With GW (G0W0 from PBE), we obtain for In3GaS4 (space group P3m1) a theoretical E_gap of 1.52 eV.
Calculations on trigonal Se with HSEsol yield a theoretical E_gap of 1.05 eV. Experimentally, it has a band gap of 1.74 eV.
With HSEsol, we obtain for In3Ga5Te3Se5 (space group P3m1) a theoretical E_gap of 0.52 eV.
With HSE06+D3(BJ)-ATM, we obtain for LiBiSe3 (space group R-3c) a theoretical E_gap of 0.00 eV.
Calculations on Mg2SnSiO6 (space group R3) (+3.6% uniaxial strain along [0001]) with DFT (PBE) yield a theoretical E_gap of 3.35 eV.
With DFT (PBE), we obtain for RuPtInSb (space group Cm) (+2.4% biaxial strain in the (001) plane) a theoretical E_gap of 0.00 eV.
With DFT-LDA, we obtain for TaVO5 (space group Pmc2_1) (on the lattice of TaNbO5) a theoretical E_gap of 1.39 eV.
Calculations on ordered Hf0.5Zr0.5Se2 (space group P-3m1) with HSE06@PBE yield a theoretical E_gap of 1.08 eV.
Calculations on In4PAs2Sb (space group Pmm2) (-1.2% biaxial strain in the (001) plane) with mBJ yield a theoretical E_gap of 0.37 eV.
Calculations on PbPtS4 (space group P-3m1) with DFT-LDA yield a theoretical E_gap of 0.00 eV.
Calculations on RhPt (space group R-3m) (+2.4% shear strain between [1-100] and [11-20]) with DFT (PBE) yield a theoretical E_gap of 0.00 eV.
Calculations on NbRu (space group Cmmm) with DFT (PBE) yield a theoretical E_gap of 0.00 eV.
Calculations on LiPbN (space group P42/mmc) with DFT (r2SCAN) yield a theoretical E_gap of 0.00 eV.
With DFT-LDA, we obtain for RbKS3 (space group Cmc2_1) (-3% uniaxial strain along [001]) a theoretical E_gap of 1.20 eV.
Calculations on a freestanding sheet of HfMoN2Cl2 with DFT (PBEsol) yield a theoretical E_gap of 0.00 eV.
With HSE06@PBE, we obtain for LiNbO3 (space group C2/m) a theoretical E_gap of 5.55 eV. In the lab, LiNbO3 (R3c) shows an optical gap of 3.8 eV (optical absorption).
With DFT (PBE), we obtain for Zn2GeSiN4 (space group Pc) (+2% uniaxial strain along [001]) a theoretical E_gap of 2.72 eV.
Calculations on ordered AlAs0.5Sb0.5 (space group P-4m2) (+2% uniaxial strain along [110], other dimensions held) with hybrid DFT (HSE06) yield a theoretical E_gap of 1.37 eV.
Calculations on Zr2NbGe6 (space group C222) (on the lattice of Ta2NbGe6) with DFT (PBE) yield a theoretical E_gap of 0.00 eV.
With HSE06@PBE, we obtain for K3Cl2Br (space group I4/mmm) (+3% uniaxial strain along [110], other dimensions held) a theoretical E_gap of 5.88 eV.
Calculations on a freestanding sheet of WHfS4 with DFT (PBEsol) yield a theoretical E_gap of 0.00 eV.
Calculations on Rb3NaMg4F12 (space group Im-3m) (+1.5% biaxial strain in the (111) plane) with DFT (PBE) yield a theoretical E_gap of 6.50 eV.
Calculations on Ti2TaHfSi4 (space group Pmmm) with DFT (PBE) yield a theoretical E_gap of 0.00 eV.
Calculations on NbWC (space group P3m1) with revPBE yield a theoretical E_gap of 0.00 eV.